Calculated properties

We ran r2SCAN on N_Si substitutional impurity at the MoSi₂(001)∥Si(110) interface (0.8 × 10¹⁴ atoms per square centimeter) (remark: another sort of site lies lower; an idealized interface; this method failed its lab check) and found that its change in n-type Schottky barrier height (doped − undoped) is 0.02 eV.
When ZrIr2 on ZnO(000-1) is calculated with r2SCAN, the interface energy per unit area is -1.86 J/m^2.
We ran r2SCAN+rVV10 with HSE06 band edges on the AgAlTe₂(101) [I-42d]/Zr₃GeO₈(101) [I-42m] interface and found that its barrier height for holes going from AgAlTe₂ to Zr₃GeO₈ is 3.28 eV and its barrier height for electrons going from Zr₃GeO₈ to AgAlTe₂ is -0.47 eV.
When BaSi₆ deposited on Si(001), with As segregated at the interface is calculated with r2SCAN, the interface energy per unit area is -0.08 J/m^2.
When Ge/In₀.₁₂₅Al₀.₃₇₅Ga₀.₅As on Ge(110) is calculated with HSE06 + SOC (remark: this method failed a lab check: barrier for electrons), the barrier height for electrons going from Ge to In₀.₁₂₅Al₀.₃₇₅Ga₀.₅As is 0.249 eV.
When TaB(010) [Cmcm] on GeAsSe(001) [Pnna] is calculated with r2SCAN+rVV10 with HSE06 band edges (remark: this method failed a lab check: a barrier's change between two metals on one substrate), the electron Schottky barrier is 1.22 eV and the hole Schottky barrier is 1.05 eV.
We ran r2SCAN+rVV10 on PbSe(100) [Fm-3m] with a BeS(100) [F-43m] overlayer and found that its work of interfacial separation is 0.59 J/m^2, its shortest interatomic distance across the interface is 2.21 Å and its interface dipole (ID) is 1.18 eV.
We ran r2SCAN+rVV10 with HSE06 band edges on the As₂Te₃(100) [C2/m]/Nd₂O₃(0001) [P-3m1] interface (remark: 4f levels left out) and found that its barrier height for holes going from As₂Te₃ to Nd₂O₃ is 1.89 eV and its barrier height for electrons going from Nd₂O₃ to As₂Te₃ is -2.72 eV.
When the Sr₂TiO₄(001) [I4/mmm]/In₂S₃(001) [I4₁/amd] interface is calculated with r2SCAN+rVV10 with HSE06 band edges, the barrier height for holes going from Sr₂TiO₄ to In₂S₃ is -1.43 eV and the barrier height for electrons going from In₂S₃ to Sr₂TiO₄ is 0.18 eV.
When the interface between Au(111) and baddeleyite-structured HfO₂(111) is calculated with r2SCAN+rVV10 with HSE06 band edges, the electron Schottky barrier is 2.39 eV. Experimentally, Au on HfO2 has a Schottky barrier for electrons of 3.7 eV (film, internal photoemission).
We ran r2SCAN+rVV10 on Fm-3m HfO2(110) on P-4m2 InGaP2(100) [zincblende (110)] and found that its work of interfacial separation is 0.85 J/m^2, its shortest interatomic distance across the interface is 1.80 Å and its interface dipole (ID) is -0.64 eV.
When MgO₂H₂(0001) [P-3m1] with a MoO₃(100) [Pnma] overlayer is calculated with r2SCAN+rVV10, the work of interfacial separation is 0.31 J/m^2, the shortest interatomic distance across the interface is 2.18 Å and the interface dipole (ID) is 2.53 eV.
We ran HSE06 + SOC on AlP₀.₁₂₅Sb₀.₈₇₅/GaSb on InAs(110) and found that its barrier height for electrons going from AlP₀.₁₂₅Sb₀.₈₇₅ to GaSb is -0.277 eV, its barrier height for holes going from AlP₀.₁₂₅Sb₀.₈₇₅ to GaSb is -0.548 eV, its theoretical band gap E_g of AlP₀.₁₂₅Sb₀.₈₇₅ is 1.444 eV and its theoretical band gap E_g of GaSb is 0.619 eV.
We ran r2SCAN+rVV10 with HSE06 band edges on 1L WSSe (S side down) contacted by W(100) (remark: this method failed a lab check: a barrier's change between two contacts, against spectra) and found that its electron Schottky barrier is 0.558 eV and its hole Schottky barrier is 1.372 eV.
We ran r2SCAN on amorphous SiO2/largely crystalline HfO2 with an oxide layer of 50% Dy and 50% V (remark: a learned potential made the glass) and found that its ΔV_T is -0.297 V, its thickness gain is 3.081 Å and its energy per cation relative to the crystalline oxide is -0.229 eV.
We ran r2SCAN on a film of a-Si₀.₇Ca₀.₃O₁.₇ on Si (remark: a learned potential made the glass; this method failed its lab check) and found that its density of the dielectric is 2.400 g/cm³ and its electronic dielectric constant of the gate insulator is 2.329.
When 1L phosphorene contacted by Ti(10-11) is calculated with r2SCAN+rVV10 with HSE06 band edges (remark: the sheet didn't stay whole; this method failed a lab check: a barrier's change between two contacts, against spectra), the electron Schottky barrier is 0.938 eV and the hole Schottky barrier is 0.579 eV.
We ran r2SCAN+rVV10 on the interface between Al₃Sc(111) and Pt₂Si(101) (remark: this method failed its lab check) and found that its work of separation (WoS) is 3.06 J/m^2, its adhesion work (no more than twice the surface energy of the metal) is 3.00 J/m^2 and its contact angle (CA) is 0 degrees.
When GeTe(100) [Fm-3m] with a NiSi₂(110) [Fm-3m] overlayer is calculated with r2SCAN+rVV10, the shortest interatomic distance across the interface is 2.40 Å and the interface dipole (ID) is 0.29 eV.
When Ir₃Zn on an a-Al₂O₃ substrate is calculated with r2SCAN with HSE06 band edges (remark: a learned potential made the glass; doubtful), the hole Schottky barrier is 4.041 eV.
When crystalline HfAlC2 on amorphous Al2O3 with 7 O/nm² between them is calculated with r2SCAN with HSE06 band edges (remark: a learned potential made the glass; doubtful), the hole Schottky barrier is 3.362 eV.
We ran r2SCAN+rVV10 on Bi₂Te₃(0001) [R-3m] with a PtSe₂(0001) [P-3m1] overlayer (remark: this method failed a lab check: work of separation) and found that its work of interfacial separation is 0.27 J/m^2.
When NiAl(111) [Pm-3m] on SrN₂O₆(111) [Pa-3] is calculated with r2SCAN+rVV10 with HSE06 band edges (remark: this method failed a lab check: a barrier's change between two metals on one substrate), the electron Schottky barrier is 1.51 eV and the hole Schottky barrier is 4.27 eV.
We ran r2SCAN with HSE06 band edges on Au₃Cu deposited on InAs(110) (remark: this method failed its lab check) and found that its electron Schottky barrier is -0.29 eV and its hole Schottky barrier is 0.53 eV.